First-principles data

Task: estimate the MGGAC result for Sc₂Si₄O₁₁ [No. 2] (under an applied pressure of 1.5 GPa).
Answer: average electron effective mass 1.68 m0

Q: What does GLLB-SC give for tetragonal tungstia [No. 129] (shear strain of +6.75% between the [100] and [001] directions) (remark: doubtful)?
A: The average electron effective mass is 0.37 m0.
In experiments on unstrained WO3 (P21/c), the electron mass is 0.9 m_e (298 K, approximate value).

Q: What does r2SCAN+rVV10 give for HfTiMo₂O₁₀ [No. 2] (+0.8% uniaxial deformation along [001])?
A: The average electron effective mass is 1.20 m0.

Q: What does HSE06+D3(BJ) give for C₁₈H₁₂N₄ [No. 2] (under an applied pressure of 1 GPa)?
A: The average electron effective mass is 1.03 m0.

Q: What does r2SCAN+rVV10 give for C₇H₁₆F₃NO₃S [No. 2] (under an applied pressure of 1 GPa) (remark: doubtful: the cell isn't fully relaxed)?
A: The average electron effective mass is 1.10 m0.

Q: What does r2SCAN meta-GGA give for CdS [P63mc]?
A: The average electron effective mass is 0.14 m0.
In the lab, CdS (phase not stated) shows an electron mass of 0.2 m_e (isotropic).

Q: What does r2SCAN meta-GGA give for Cu₃AgTiTe₄ [No. 23] (-2.4% biaxial strain parallel to (001))?
A: The average electron effective mass is 0.80 m0.

Q: What does rVV10 give for C₁₃H₆F₄O₄Te [No. 19]?
A: The average electron effective mass is 3.64 m0.

Task: estimate the optB88-vdW result for BaSrPb₄O₆ [No. 38].
Answer: average electron effective mass 0.37 m0

Task: estimate the PBEsol+D3 result for AsOF [No. 9] (+2% biaxial strain parallel to (100)).
Answer: average electron effective mass 0.86 m0

Task: estimate the DFT (PBEsol) result for aluminium orthophosphate [No. 181] (+2% biaxial strain parallel to (0001)).
Answer: average electron effective mass 0.54 m0

Q: What does WC give for SnBi₄S₇ [No. 8] (ε = -4.5% along [100], all other strain components zero)?
A: The average electron effective mass is 0.23 m0.

Q: What does rev-vdW-DF2 give for 1T-HfSe2 [P-3m1] (+1.5% uniaxial strain along [0001])?
A: The average electron effective mass is 0.41 m0.

Task: estimate the SCAN+rVV10 result for PdS₂Br₆ [No. 2] (remark: doubtful).
Answer: average electron effective mass 0.81 m0

Task: estimate the BEEF-vdW result for CdAsP [No. 5] (remark: doubtful).
Answer: average electron effective mass 0.27 m0

Task: estimate the TASK result for C2H8N2 [P21/c] (at 2 GPa).
Answer: average electron effective mass 0.61 m0

Task: estimate the TASK result for Al₃B₂As₅ [No. 119].
Answer: average electron effective mass 0.32 m0

Q: What does MS-PBEl give for fcc argon [No. 225]?
A: The average electron effective mass is 0.63 m0.
In the lab, Ar (Fm-3m) shows an electron mass of 0.5 m_e (solid, from Wannier series of Xe impurity, impurity exciton spectra).

Task: estimate the PBEsol+D3(BJ) result for LiNbO3-type zinc tin trioxide (+0.75% biaxial strain parallel to (112̄0)).
Answer: average electron effective mass 0.18 m0

Q: What does MS2 give for PbHfN₂ [No. 129] (lattice fixed to that of BaHfN₂)?
A: The average electron effective mass is 0.26 m0.

Q: What does AK13 give for C₈H₁₈N₂O₄ [No. 12] (remark: doubtful)?
A: The average electron effective mass is 5.66 m0.

Task: estimate the DFT (PBEsol) result for Sr2MnWO6 [P21/c] (+2.4% biaxial strain in the (100) plane) (remark: not the ground state; doubtful: the gap is so narrow that the bands may be inverted).
Answer: average electron effective mass 0.75 m0

Task: estimate the r2SCAN meta-GGA result for brownmillerite-type Sr₂In₂O₅ (+0.8% biaxial strain parallel to (100)).
Answer: average electron effective mass 0.32 m0

Task: estimate the DFT-LDA result for SrRuO3 [P21/m].
Answer: average electron effective mass 3.53 m0

Q: What does HSE06 hybrid DFT give for Cs₂InBiI₆ [No. 146]?
A: The average electron effective mass is 0.20 m0.

Task: estimate the DFT (PBEsol) result for Cs2SnF6 [Fm-3m].
Answer: average electron effective mass 0.70 m0

Q: What does DFT (PBEsol) give for lithium ytterbium oxide [No. 141]?
A: The average electron effective mass is 0.44 m0.

Task: estimate the WC result for MgZrN₂ [No. 141].
Answer: average electron effective mass 0.25 m0

Task: estimate the r2SCAN meta-GGA result for Pb3Nb2O8 [R-3m].
Answer: average electron effective mass 1.65 m0

Task: estimate the HSE06 hybrid DFT result for LiLuS₂ [No. 166].
Answer: average electron effective mass 0.42 m0

Task: estimate the r2SCAN meta-GGA result for Na3InCl6 [R3].
Answer: average electron effective mass 0.72 m0

Q: What does DFT (PBEsol) give for PbZn₂O₃ [No. 71] (under an applied pressure of 10 GPa)?
A: The average electron effective mass is 0.95 m0.